Simulation summary

SG4 run on monoclinic TaMoCuAl8 [Cm], neutral antisite Mo on the Al sublattice (next to 7 Al, 3 Cu and 2 Mo), 33-atom cell, chemical potentials of the pure elements (remark: doubtful: it includes the strain energy of another functional's geometry) finished: defect formation energy = 0.97 eV
BLYP run on trigonal HgZn5Se3Te3 [P3m1], neutral Se-site vacancy (site 3 of 3), 36-atom cell, chemical potentials of the pure elements (remark: doubtful: it includes the strain energy of another functional's geometry) finished: defect formation energy = 0.68 eV
N12 run on trigonal Ca3Au4Zn2In2 [P-3m1], neutral antisite Au on the In sublattice, 33-atom cell, chemical potentials of the pure elements (remark: doubtful: it includes the strain energy of another functional's geometry) finished: defect formation energy = 0.32 eV
PET-OMat-S (machine-learned potential) run on tetragonal Mg3Ga2Si3N8 [P-4], neutral antisite Mg on the Ga sublattice (site 2 of 2), 32-atom cell, chemical potentials of the pure elements finished: defect formation energy = -0.27 eV
BEEF-vdW run on orthorhombic MoIr2Co [Amm2], neutral Ir-site vacancy (site 2 of 3), 32-atom cell, chemical potentials of the pure elements (remark: doubtful: it includes the strain energy of another functional's geometry) finished: defect formation energy = 2.33 eV
PBEsol run on cubic Sc3ZnO [Pm-3m], neutral antisite Sc on the Zn sublattice, 40-atom cell, chemical potentials of the pure elements finished: defect formation energy = 2.42 eV
HSE06 run on orthorhombic CsKCdSn [Amm2], neutral K-site vacancy, 32-atom cell, chemical potentials of the pure elements (remark: doubtful: it includes the strain energy of another functional's geometry) finished: defect formation energy = 0.93 eV
rev-vdW-DF2 run on SnPtSe4 [P-3m1], neutral Pt-on-Se antisite (next to 3 Sn), 24-atom cell, from the pure elements finished: defect formation energy = 0.89 eV
r2SCAN run on tetragonal TiWRh3Co3 [P-4m2], neutral antisite W on the Rh sublattice (next to 4 Co, 4 Rh and 4 Ti), 32-atom cell, chemical potentials of the pure elements finished: defect formation energy = 1.82 eV
PBEsol run on tetragonal Co2NiCu [I-4m2], neutral Co-site vacancy (site 1 of 2), 32-atom cell, chemical potentials of the pure elements finished: defect formation energy = 1.47 eV
HSE06 run on monoclinic K2ScSbTe4 [P2/m], neutral antisite Sc on the Sb sublattice, 32-atom cell, chemical potentials of the pure elements (remark: doubtful: it includes the strain energy of another functional's geometry) finished: defect formation energy = -3.51 eV
PBEsol run on hexagonal CrIr3 [P63/mmc], neutral Cr-site vacancy, in the iridium-rich limit, using a cell of 24 atoms finished: defect formation energy = 1.68 eV
SevenNet-0 (machine-learned potential) run on V2MoRu [P4/mmm], neutral V vacancy, 32-atom cell, from the pure elements finished: defect formation energy = 2.15 eV
WC run on monoclinic Mo7Ag [C2/m], neutral Mo-site vacancy (site 2 of 4), in the silver-rich limit, using a cell of 32 atoms (remark: doubtful: it includes the strain energy of another functional's geometry) finished: defect formation energy = 2.57 eV
PET-OMat-S (machine-learned potential) run on tetragonal Al5N4P [I-4m2], neutral antisite P on the N sublattice (site 1 of 2), 50-atom cell, chemical potentials of the pure elements finished: defect formation energy = 2.52 eV
LDA run on YTlSeTe [P-6m2], neutral Se interstitial, 32-atom cell, from the pure elements (remark: doubtful: it includes the strain energy of another functional's geometry) finished: defect formation energy = -0.32 eV
r2SCAN run on trigonal NbW2SnS8 [P3m1], neutral S-site vacancy (site 4 of 8), 36-atom cell, chemical potentials of the pure elements (remark: doubtful: it includes the strain energy of another functional's geometry) finished: defect formation energy = 2.34 eV
r2SCAN run on tetragonal TiCo4Al3 [I4/mmm], neutral antisite Co on the Al sublattice (site 2 of 2), 32-atom cell, chemical potentials of the pure elements finished: defect formation energy = 1.24 eV
r2SCAN run on monoclinic Mg2Zn2S3Se [Pm], neutral Mg-site vacancy (next to 4 S), 32-atom cell, chemical potentials of the pure elements finished: defect formation energy = 6.38 eV
PET-OMAD-S (machine-learned potential) run on trigonal Mg2Cd3HgTe6 [P3m1], neutral Cd-site vacancy (site 1 of 3), 36-atom cell, chemical potentials of the pure elements finished: defect formation energy = 2.27 eV
r²SCAN+rVV10 run on Ga4Se3S [C2/m], neutral Se-on-Ga antisite (site 4 of 4), 32-atom cell, from the pure elements finished: defect formation energy = 2.74 eV
HSE06 run on orthorhombic Ca4Al3Si [Pmm2], neutral H interstitial, 32-atom cell, chemical potentials of the pure elements (remark: doubtful: it includes the strain energy of another functional's geometry) finished: defect formation energy = -0.49 eV
HSE06+D3(BJ) run on triclinic In2Ga2SSe3 [P1], neutral Se-site vacancy (site 4 of 6), 32-atom cell, chemical potentials of the pure elements (remark: doubtful: it includes the strain energy of another functional's geometry) finished: defect formation energy = 2.87 eV
OFR2 run on YZnRhGe2 [I-4m2], neutral Rh vacancy, 25-atom cell, from the pure elements (remark: doubtful: it includes the strain energy of another functional's geometry) finished: defect formation energy = 1.29 eV
MS0 run on hexagonal Mg3Ga [P-6m2], neutral Ga-site vacancy, in the magnesium-rich limit, using a cell of 48 atoms (remark: doubtful: it includes the strain energy of another functional's geometry) finished: defect formation energy = 0.07 eV
OFR2 run on monoclinic Ti6Mo2SiC3 [C2], neutral Mo-site vacancy, 24-atom cell, chemical potentials of the pure elements (remark: doubtful: it includes the strain energy of another functional's geometry) finished: defect formation energy = 0.64 eV
LDA run on tetragonal BaSrGa2Al2 [P4mm], neutral Ga-site vacancy (site 1 of 2), 24-atom cell, chemical potentials of the pure elements (remark: doubtful: it includes the strain energy of another functional's geometry) finished: defect formation energy = 1.96 eV
HSE06+D3(BJ) run on rhombohedral BiSb2Te4 [R-3m], neutral Bi-site vacancy, 28-atom cell, chemical potentials of the pure elements (remark: doubtful: it includes the strain energy of another functional's geometry) finished: defect formation energy = -0.37 eV
rVV10 run on trigonal Hf2Zr2NbS10 [P3m1], neutral S-site vacancy (site 8 of 10), 45-atom cell, chemical potentials of the pure elements finished: defect formation energy = 3.60 eV
PET-OMat-S (machine-learned potential) run on LaRuIn5 [P4/mmm], neutral Ru interstitial, 28-atom cell, from the pure elements finished: defect formation energy = 1.10 eV
MACE-MPA-0 (machine-learned potential) run on rhombohedral Zn8S3Se5 [R3m], neutral S-site vacancy (site 1 of 3), 48-atom cell, chemical potentials of the pure elements finished: defect formation energy = 3.57 eV
rev-vdW-DF2 run on orthorhombic Hf2V2C3N [Pmmm], neutral H interstitial, 32-atom cell, chemical potentials of the pure elements (remark: doubtful: it includes the strain energy of another functional's geometry) finished: defect formation energy = 1.37 eV